{"formula": "clean W(110) vs. a-Si3N4 bearing 4.3 NH2/nm² and 4.3 NH/nm²", "case": "initial uptake of MoCl5 after the inhibitor hexafluoroacetylacetone (enol) (100 Pa; a layer with a one-molecule gap in each cell wherever it stays), P_prec = 10 Pa", "xc": "transition-state theory on optB88-vdW//r2SCAN+rVV10 (no better than guessing on published processes)", "remark": "r2SCAN+rVV10 missed its lab check on sticking probabilities; first steps on ideal surfaces, not a film's selectivity; one patch of a glass that a learned potential made; the slab has a lower form; this approach missed its lab check on selectivity; uptake on Si3N4 is rough; uptake on W(110) may be too high", "log10 of the uptake rate on W(110) over that on Si3N4 (250 °C)": 2.6, "log10 of the uptake rate on W(110) over that on Si3N4 (400 °C)": 3.1, "log10 of the uptake rate on W(110) over that on Si3N4 (550 °C)": 3.4}